Computed values

Al(111)/Sc-terminated ScB₂(112̄1) / r2SCAN+rVV10 / interface separation energy 2.01 J m-2 / adhesion energy Wad (capped at twice the metal's surface energy) 2.01 J m-2 / contact angle 19 degrees / interface spacing 1.89 Å
ZnSe/AlGaAs (Al fraction 0.9375) heterojunction, strained to Al₀.₉₃₇₅Ga₀.₀₆₂₅As (110) / HSE06 with spin–orbit coupling / valence band lineup (ZnSe measured from Al₀.₉₃₇₅Ga₀.₀₆₂₅As) -0.528 eV / calculated band gap Eg of ZnSe 2.295 eV / calculated band gap Eg of Al₀.₉₃₇₅Ga₀.₀₆₂₅As 1.989 eV
NiSi deposited on AlSb(001) / r2SCAN with HSE06 band edges (remark: this method failed a lab check: a barrier's change between two contacts on one III–V crystal; this method failed a lab check: a barrier's change between two nitrides or other such compounds on Si or Ge) / barrier height ΦBn 0.83 eV / barrier height ΦBp 0.74 eV
NiAs-type RhTe(101̄0)/tetragonal CuAlSe₂(110) / r2SCAN+rVV10 / minimum interfacial distance 2.60 Å / interface dipole -0.16 eV
CoSi₂ deposited on BP(001) / r²SCAN / specific interfacial energy 1.45 J m-2
film of tetragonal BaO₂(001) on cubic AlP(100) / r2SCAN+rVV10 with HSE06 band edges / valence band lineup (BaO₂ measured from AlP) -1.76 eV / conduction band lineup (BaO₂ measured from AlP) -0.17 eV
a-ZrO₂ with a crystalline Ta₃MoC₄ overlayer, with 7 O/nm² at the interface / r²SCAN (remark: a learned potential made the glass) / electrode work function (WF) after interface cleavage 5.550 eV
monoclinic CuAl(112̄)/tetragonal FeGa₃(101) / r2SCAN+rVV10 / minimum interfacial distance 2.33 Å / interface dipole -0.12 eV
Pa-3 PdSb2(110) on Pm-3m TbHg(110) / r2SCAN+rVV10 / work of separation per unit area 2.46 J m-2 / minimum interfacial distance 2.88 Å / contact potential difference 0.79 eV
H-phase Ti₂AlN(0001)/rhombohedral NdAlO₃(101̄1) / r2SCAN+rVV10 (remark: this method failed a lab check: work of separation) / work of separation per unit area 1.94 J m-2
palmierite-type Sr₃V₂O₈(0001)/cubic PbTe(111) / r2SCAN+rVV10 / work of separation per unit area 0.55 J m-2 / minimum interfacial distance 2.40 Å / interface dipole -2.21 eV
orthorhombic Sc₂S₃(001)/monoclinic Ba₂TiO₄(101̄) / r2SCAN+rVV10 / work of separation per unit area 1.37 J m-2 / minimum interfacial distance 1.99 Å / interface dipole 1.54 eV
ZrGa2 on AlGaSb2(001) / r2SCAN with HSE06 band edges (remark: this method failed its lab check) / barrier height ΦBn 0.52 eV / barrier height ΦBp 0.33 eV
LaPd₃ deposited on 6H-SiC(0001) / r2SCAN with HSE06 band edges (remark: this method failed its lab check) / barrier height ΦBn 1.14 eV / barrier height ΦBp 1.76 eV
In₀.₁₂₅Ga₀.₈₇₅As₀.₅₆₂₅Sb₀.₄₃₇₅/Al₀.₂₅Ga₀.₇₅As₀.₅Sb₀.₅ heterojunction, strained to GaP₀.₃₇₅Sb₀.₆₂₅ (001) / HSE06 with spin–orbit coupling / conduction band lineup (Al₀.₂₅Ga₀.₇₅As₀.₅Sb₀.₅ measured from In₀.₁₂₅Ga₀.₈₇₅As₀.₅₆₂₅Sb₀.₄₃₇₅) 0.342 eV / valence band lineup (In₀.₁₂₅Ga₀.₈₇₅As₀.₅₆₂₅Sb₀.₄₃₇₅ measured from Al₀.₂₅Ga₀.₇₅As₀.₅Sb₀.₅) 0.095 eV / calculated band gap Eg of In₀.₁₂₅Ga₀.₈₇₅As₀.₅₆₂₅Sb₀.₄₃₇₅ 0.637 eV / calculated band gap Eg of Al₀.₂₅Ga₀.₇₅As₀.₅Sb₀.₅ 1.074 eV
film of orthorhombic LaYO₃(100) on orthorhombic Ag₂SeO₄(011) / r2SCAN+rVV10 with HSE06 band edges / valence band lineup (LaYO₃ measured from Ag₂SeO₄) 0.38 eV / conduction band lineup (LaYO₃ measured from Ag₂SeO₄) 4.70 eV
Ti₄P₃ deposited on GaN(0001̄) / r2SCAN with HSE06 band edges (remark: this method failed its lab check) / barrier height ΦBn 1.13 eV / barrier height ΦBp 2.02 eV
cubic FeRh(100)/trigonal Ti₂O(0001) / r2SCAN+rVV10 / work of separation per unit area 5.31 J m-2 / minimum interfacial distance 2.37 Å / contact potential difference -0.40 eV
Rh₂Si deposited on InAlP₂(110) / r²SCAN / specific interfacial energy 0.49 J m-2
film of chalcopyrite CuInTe₂(103) on chalcopyrite AgAlTe₂(103), coincidence cell 2 / r2SCAN+rVV10 (remark: not checked against measurements) / valence band lineup (CuInTe₂ measured from AgAlTe₂) 0.56 eV / conduction band lineup (CuInTe₂ measured from AgAlTe₂) -0.73 eV
Cr3Ge on c-BN(110) / r2SCAN with HSE06 band edges (remark: this method failed its lab check) / barrier height ΦBn 2.90 eV / barrier height ΦBp 2.88 eV
In(101)/BaO-terminated BaZrO₃(001) / r2SCAN+rVV10 / interface spacing 2.85 Å
CaF2-type NiSi₂(111) contact to cubic Ba₂MgWO₆(111) / r2SCAN+rVV10 with HSE06 band edges (remark: this method failed a lab check: a barrier's change between two metals on one substrate) / barrier height ΦBn 0.63 eV / barrier height ΦBp 3.66 eV
film of rhombohedral RbDyS₂(0001) on rhombohedral Al₂O₃(0001) / r2SCAN+rVV10 with HSE06 band edges (remark: 4f levels left out) / valence band lineup (RbDyS₂ measured from Al₂O₃) 2.58 eV / conduction band lineup (RbDyS₂ measured from Al₂O₃) -2.48 eV